First-principles data

We ran DFT (PBEsol) on L12 Fe$_3$Ni (Pm$\bar{3}$m) and found that its density of states within about 0.4 eV of the Fermi level is 1.527 states/eV per atom, its spin polarisation near the Fermi level is 14.16 % and its largest spin moment on one atom is 1.830 μB.

When the neutral Al vacancy (next to 9 Al and 2 Ru) in orthorhombic RuRhAl$_{12}$ (Amm2) (28-site supercell) is calculated with HISS, the density of states within about 0.4 eV of the Fermi level is 0.225 states/eV per atom.